{"formula": "HfSi", "sg": "Pnma", "case": "interstitial Hf", "xc": "r2SCAN", "remark": "not checked against measurements; its lowest form is Hf on Si's site plus Si interstitial; a lower path may exist", "ΔVm (c axis) [Å^3]": -1.4, "effective attempt frequency from the Vineyard formula, c direction [THz]": 7.0, "magnitude of the imaginary frequency at the saddle point along c [THz]": 1.4}
{"formula": "Al6Re", "sg": "#63", "case": "V_Al-V_Re divacancy", "xc": "r2SCAN", "remark": "not checked against measurements; a lower path may exist; may depend on the cell's size; uses lower magnetic states in which it wasn't relaxed", "ΔVm (c axis) [Å^3]": -0.8, "effective attempt frequency from the Vineyard formula, c direction [THz]": 73, "magnitude of the imaginary frequency at the saddle point along c [THz]": 2.3}
{"formula": "palladium monosilicide", "sg": "#62", "case": "V_Pd-V_Si divacancy", "xc": "r2SCAN", "remark": "not checked against measurements; a lower path may exist", "ΔVm (c axis) [Å^3]": -3.7, "effective attempt frequency from the Vineyard formula, c direction [THz]": 150, "magnitude of the imaginary frequency at the saddle point along c [THz]": 2.2}
{"formula": "ScSi", "sg": "Cmcm", "case": "interstitial Si", "xc": "r2SCAN", "remark": "not checked against measurements", "migration volume ΔVm (∥ a) [Å^3]": 7.9, "ν0 (Vineyard), a-axis hop [THz]": 12, "imaginary mode frequency at the transition state (absolute value), hop along a [THz]": 4.1}
{"formula": "NiSi", "sg": "Pnma", "case": "Ni-Si divacancy", "xc": "r2SCAN", "remark": "not checked against measurements", "migration volume ΔVm (∥ a) [Å^3]": -3.4, "ν0 (Vineyard), a-axis hop [THz]": 160, "imaginary mode frequency at the transition state (absolute value), hop along a [THz]": 2.8}
{"formula": "Ni5Al3", "sg": "#65", "case": "Ni_Al–V_Al defect complex, with the a axis shorter than b", "xc": "r2SCAN", "remark": "not checked against measurements; a lower path may exist; a lower form of the defect may exist", "migration volume ΔVm (∥ a) [Å^3]": 2.5, "ν0 (Vineyard), a-axis hop [THz]": 51, "imaginary mode frequency at the transition state (absolute value), hop along a [THz]": 3.6}
{"formula": "AuAl", "sg": "#11", "case": "V_Au-V_Al divacancy, cell with β = 92°", "xc": "r2SCAN", "remark": "not checked against measurements; a lower path may exist", "migration volume across (001) [Å^3]": -2.8, "Vineyard jump attempt frequency through the (001) plane [THz]": 130, "magnitude of the imaginary frequency at the saddle point across (001) [THz]": 1.1}
{"formula": "Al2La", "sg": "#227", "case": "V_{Al} center", "xc": "r2SCAN", "remark": "not checked against measurements", "migration volume [Å^3]": 4.4, "effective attempt frequency ν* from the Vineyard formula [THz]": 6.3, "modulus of the transition state's imaginary vibrational frequency [THz]": 3.7}
{"formula": "CuAl", "sg": "#12", "case": "Al_Cu–V_Cu defect complex, cell with β = 125°", "xc": "r2SCAN", "remark": "not checked against measurements; a lower path may exist", "migration volume ΔVm (∥ a) [Å^3]": 2.5, "ν0 (Vineyard), a-axis hop [THz]": 27, "imaginary mode frequency at the transition state (absolute value), hop along a [THz]": 3.3}
{"formula": "titanium disilicide", "sg": "#63", "case": "V_{Si} center", "xc": "r2SCAN", "remark": "not checked against measurements", "ΔVm (c axis) [Å^3]": 1.1, "effective attempt frequency from the Vineyard formula, c direction [THz]": 2.8, "magnitude of the imaginary frequency at the saddle point along c [THz]": 3.6}
{"formula": "pentatitanium trisilicide", "sg": "#193", "case": "Ti_Si–V_Si defect complex", "xc": "r2SCAN", "remark": "not checked against measurements; uses lower magnetic states in which it wasn't relaxed", "ΔVm (c axis) [Å^3]": 2.3, "effective attempt frequency from the Vineyard formula, c direction [THz]": 62, "magnitude of the imaginary frequency at the saddle point along c [THz]": 4.8}
{"formula": "zirconium disilicide", "sg": "#63", "case": "Zr_Si–V_Si defect complex", "xc": "r2SCAN", "remark": "not checked against measurements", "ΔVm (c axis) [Å^3]": 5.8, "effective attempt frequency from the Vineyard formula, c direction [THz]": 35, "magnitude of the imaginary frequency at the saddle point along c [THz]": 3.7}
{"formula": "Al3Hf", "sg": "#139", "case": "V_{Al} center, D022 structure", "xc": "r2SCAN", "remark": "not checked against measurements", "in-plane migration volume ΔVm (basal plane) [Å^3]": 4.2, "Vineyard prefactor of the jump rate, basal-plane hop [THz]": 8.2, "magnitude of the imaginary frequency at the saddle point for basal-plane migration [THz]": 4.3}
{"formula": "niobium disilicide", "sg": "#180", "case": "Si_{i} center", "xc": "r2SCAN", "remark": "not checked against measurements", "ΔVm (c axis) [Å^3]": -1.3, "effective attempt frequency from the Vineyard formula, c direction [THz]": 18, "magnitude of the imaginary frequency at the saddle point along c [THz]": 3.1}
{"formula": "pentatungsten trisilicide", "sg": "#140", "case": "W_{i} center", "xc": "r2SCAN", "remark": "not checked against measurements; its lowest form is W on Si's site plus Si interstitial; a lower path may exist", "ΔVm (c axis) [Å^3]": 3.8, "effective attempt frequency from the Vineyard formula, c direction [THz]": 4.6, "magnitude of the imaginary frequency at the saddle point along c [THz]": 2.6}
{"formula": "vanadium trialuminide", "sg": "#139", "case": "V–vacancy pair on the Al sublattice, D022 structure", "xc": "r2SCAN", "remark": "not checked against measurements; uses lower magnetic states in which it wasn't relaxed", "in-plane migration volume ΔVm (basal plane) [Å^3]": 1.4, "Vineyard prefactor of the jump rate, basal-plane hop [THz]": 14, "magnitude of the imaginary frequency at the saddle point for basal-plane migration [THz]": 4.0}